Crystal	Functional	Ideal work of separation (W_sep) [J/m²]	Minimum atom–atom distance between film and substrate [Å]	Interface dipole barrier [eV]
InSe (0001) [P6₃/mmc]/Rb₂PbCl₆ (111) [Fm-3m] interface	r2SCAN+rVV10	0.222	3.53	-0.206